Calculated properties

Calculations on TiVTaC3 (Imm2) with mBEEF yield a density of states within about 0.2 eV of the Fermi level of 0.367 states/eV per atom.
With optPBE-vdW, we obtain for Mg3Ga (Pm-3m) a density of states within about 0.2 eV of the Fermi level of 0.398 states/eV per atom and a mean Fermi velocity of 10.36 10⁵ m/s.
With BEEF-vdW, we obtain for MgSiSb2 (Cm) a density of states within about 0.2 eV of the Fermi level of 0.113 states/eV per atom.
With LDA, we obtain for TaTiMoP3 (R3) a density of states within about 0.2 eV of the Fermi level of 0.175 states/eV per atom.
With HISS, we obtain for beta-MoGe2 (I4/mmm) a density of states within about 0.2 eV of the Fermi level of 0.052 states/eV per atom.
Calculations on Mg2TiAl (P4/mmm) with PBEsol yield a density of states within about 0.2 eV of the Fermi level of 0.586 states/eV per atom, a mean Fermi velocity of 3.752 10⁵ m/s, a shear modulus (Hill average) of 46.88 GPa, a Young's modulus (Hill average) of 115.7 GPa, an elastic constant C11 of 104.5 GPa and an elastic constant C12 of 71.78 GPa.
With r²SCAN, we obtain for BaCuGa3 (I4mm) a density of states within about 0.2 eV of the Fermi level of 0.390 states/eV per atom, a Drude plasma energy (mean over directions) of 5.524 eV, a Drude plasma energy (in the basal plane) of 6.007 eV, a Drude plasma energy (along c) of 4.403 eV, a resistivity times mean free path, ρλ (mean over directions) of 13.21 10⁻¹⁶ Ω m² and a resistivity times mean free path, ρλ (in the basal plane) of 11.05 10⁻¹⁶ Ω m².
Calculations on orthorhombic RuB2 with LDA yield a density of states within about 0.2 eV of the Fermi level of 0.216 states/eV per atom.
With r²SCAN+rVV10, we obtain for PbGe3 (R-3m) (cell parameters taken from SnGe3) a density of states within about 0.2 eV of the Fermi level of 0.088 states/eV per atom.
Calculations on Ga2Al2N3As (P3m1) (+3% biaxial strain in the (0001) plane) with rMS-RPBEl yield a density of states within about 0.2 eV of the Fermi level of 0.083 states/eV per atom, an energy relative to the unstrained cell of 16.64 meV/atom and a mean in-plane stress, positive in tension of 5.885 GPa.
With r²SCAN, we obtain for AlB3Sb4 (R3m) a density of states within about 0.2 eV of the Fermi level of 0.084 states/eV per atom.
Calculations on Ag4Pt2GaGe (P-6m2) (on the lattice of Mg4Pt2GaGe) with BLYP yield a density of states within about 0.2 eV of the Fermi level of 0.413 states/eV per atom.
Calculations on HfZrSnTe6 (P312) with LDA yield a density of states within about 0.2 eV of the Fermi level of 0.594 states/eV per atom.
Calculations on CaMgZnAl (F-43m) (under an applied pressure of 4.5 GPa) with HSE06 yield a density of states within about 0.2 eV of the Fermi level of 0.255 states/eV per atom and a mean Fermi velocity of 10.60 10⁵ m/s.
Calculations on HfNi5 (Cmmm) (under biaxial strain of +1.5% in the (100) plane) with r²SCAN (remark: doubtful: the average over energy may be far from the value at the Fermi level itself, and can even change the other way) yield a density of states within about 0.2 eV of the Fermi level of 1.004 states/eV per atom.
With r²SCAN, we obtain for Y2InSe (R-3m) a density of states within about 0.2 eV of the Fermi level of 0.410 states/eV per atom, a mean Fermi velocity of 5.380 10⁵ m/s, a Drude plasma energy (mean over directions) of 3.608 eV, a Drude plasma energy (in the basal plane) of 3.725 eV, a Drude plasma energy (along c) of 3.362 eV and a resistivity times mean free path, ρλ (mean over directions) of 22.25 10⁻¹⁶ Ω m².